Calculated properties

Mg6FeO8 (Fm-3m) | r²SCAN+U | net spin moment: 0.00 μB/atom
Cs4RhO4 (I4/m) | r²SCAN+rVV10 | net spin moment: 0.00 μB/atom